Simulation summary

Compound  System  Theory  Remark  Infrared intensity per cell for polarization perpendicular to the surface [km/mol]
α-cristobalite SiO2(101) with 4.9 single silanols per nm²  band of the Hf-O stretch of O bonded to C and Hf (mixed with the Hf-C stretch of CH3 bonded to Hf; one mode per cell) at the reacting site after the step O-H* + Hf(MeCp)2Me(OMe) → O-Hf(MeCp)Me(OMe)* + MeCpH, 1.6 nm² cell  r²SCAN+rVV10  not checked against measurements; the product may have lower forms  3.0